{"compound": "Ni14PdCu", "space_group": "Amm2", "method": "DFT (r2SCAN)", "average Ni Bader charge [e]": 0.02, "average Pd Bader charge [e]": -0.40, "average Cu Bader charge [e]": 0.09}
{"compound": "YSc2Pd4Ga", "space_group": "R-3m", "method": "DFT (r2SCAN)", "average Y Bader charge [e]": 1.70, "average Sc Bader charge [e]": 1.59, "average Pd Bader charge [e]": -1.28, "average Ga Bader charge [e]": 0.24}
{"compound": "LaZn₂Ge₂", "space_group": "I4/mmm, No. 139", "method": "DFT (r2SCAN)", "average La Bader charge [e]": 1.46, "average Zn Bader charge [e]": 0.14, "average Ge Bader charge [e]": -0.87}
{"compound": "C₈H₁₄N₂O₅", "space_group": "Cc, No. 9", "method": "r2SCAN+rVV10", "average C Bader charge [e]": 0.75, "average H Bader charge [e]": 0.20, "average O Bader charge [e]": -1.25, "average N Bader charge [e]": -1.29}
{"compound": "HfZr₂CoRh₂Al₃", "space_group": "Amm2, No. 38", "method": "DFT (r2SCAN)", "average Hf Bader charge [e]": 1.59, "average Zr Bader charge [e]": 1.56, "average Co Bader charge [e]": -3.13, "average Rh Bader charge [e]": -2.57, "average Al Bader charge [e]": 1.19}
{"compound": "Sc₂CoAu", "space_group": "P4/mmm, No. 123", "method": "DFT (r2SCAN)", "average Sc Bader charge [e]": 1.56, "average Co Bader charge [e]": -1.16, "average Au Bader charge [e]": -1.97}
{"compound": "CuPdSe₄", "space_group": "C2/m, No. 12", "method": "DFT (r2SCAN)", "average Cu Bader charge [e]": 0.49, "average Pd Bader charge [e]": 0.28, "average Se Bader charge [e]": -0.19}
{"compound": "TiRhIrCu", "space_group": "Pmmm, No. 47", "method": "DFT (r2SCAN)", "average Ti Bader charge [e]": 1.57, "average Rh Bader charge [e]": -0.61, "average Ir Bader charge [e]": -0.99, "average Cu Bader charge [e]": 0.03}
{"compound": "Cu₂InGaSe₄", "space_group": "I-42m, No. 121", "method": "DFT (r2SCAN)", "average Cu Bader charge [e]": 0.41, "average In Bader charge [e]": 1.12, "average Ga Bader charge [e]": 1.05, "average Se Bader charge [e]": -0.75}
{"compound": "GaAsO3", "space_group": "Cm", "method": "DFT (r2SCAN)", "average Ga Bader charge [e]": 2.03, "average As Bader charge [e]": 1.80, "average O Bader charge [e]": -1.28}
{"compound": "C₁₄H₂₀N₂O₄", "space_group": "C2/c, No. 15", "method": "r2SCAN+rVV10", "average C Bader charge [e]": 0.39, "average H Bader charge [e]": 0.11, "average O Bader charge [e]": -1.22, "average N Bader charge [e]": -1.31}
{"compound": "Tl₄Bi₂S₅", "space_group": "Pnma, No. 62", "method": "r2SCAN+rVV10", "average Tl Bader charge [e]": 0.54, "average Bi Bader charge [e]": 1.34, "average S Bader charge [e]": -0.97}
{"compound": "CaTiSn(PO₄)₃", "space_group": "R3c, No. 161", "method": "r2SCAN+U", "average Ca Bader charge [e]": 1.69, "average Ti Bader charge [e]": 2.18, "average Sn Bader charge [e]": 2.76, "average P Bader charge [e]": 3.91, "average O Bader charge [e]": -1.53}
{"compound": "CaLa₂N", "space_group": "P-3m1, No. 164", "method": "r2SCAN+rVV10", "average La Bader charge [e]": 0.97, "average N Bader charge [e]": -1.87}
{"compound": "MoNi", "space_group": "P21/m", "method": "DFT (r2SCAN)", "average Mo Bader charge [e]": 0.42, "average Ni Bader charge [e]": -0.42}
{"compound": "YAuSe₂", "space_group": "Ama2, No. 40", "method": "DFT (r2SCAN)", "average Y Bader charge [e]": 1.93, "average Au Bader charge [e]": -0.15, "average Se Bader charge [e]": -0.89}
{"compound": "C₇H₈FNO₂S", "space_group": "P2₁/c, No. 14", "method": "r2SCAN+rVV10", "average C Bader charge [e]": 0.08, "average H Bader charge [e]": 0.15, "average O Bader charge [e]": -1.40, "average N Bader charge [e]": -1.41, "average S Bader charge [e]": 3.11, "average F Bader charge [e]": -0.69}
{"compound": "Nd₅CuBi₃", "space_group": "P6₃/mcm, No. 193", "method": "r2SCAN+rVV10", "average Nd Bader charge [e]": 1.18, "average Cu Bader charge [e]": -1.10, "average Bi Bader charge [e]": -1.61}
{"compound": "K₂PdO₃", "space_group": "P6₃/mcm, No. 193", "method": "DFT (r2SCAN)", "average K Bader charge [e]": 0.83, "average Pd Bader charge [e]": 1.38, "average O Bader charge [e]": -1.02}
{"compound": "RbHgIrF6", "space_group": "P312", "method": "DFT (r2SCAN)", "average Rb Bader charge [e]": 0.94, "average Hg Bader charge [e]": 1.21, "average Ir Bader charge [e]": 1.80, "average F Bader charge [e]": -0.66}
{"compound": "Sc₄TiTa₃N₈", "space_group": "R-3m, No. 166", "method": "DFT (r2SCAN)", "average Sc Bader charge [e]": 1.77, "average Ti Bader charge [e]": 1.79, "average Ta Bader charge [e]": 2.11, "average N Bader charge [e]": -1.90}
{"compound": "WIrZn", "space_group": "P4/nmm, No. 129", "method": "DFT (r2SCAN)", "average W Bader charge [e]": 0.54, "average Ir Bader charge [e]": -0.84, "average Zn Bader charge [e]": 0.30}
{"compound": "Ca2Mg6In3", "space_group": "P-62m", "method": "DFT (r2SCAN)", "average Ca Bader charge [e]": 1.39, "average Mg Bader charge [e]": 0.99, "average In Bader charge [e]": -2.75}
{"compound": "Ti3Ta2Nb2", "space_group": "C2/m", "method": "DFT (r2SCAN)", "average Ti Bader charge [e]": 0.66, "average Ta Bader charge [e]": -0.78, "average Nb Bader charge [e]": -0.21}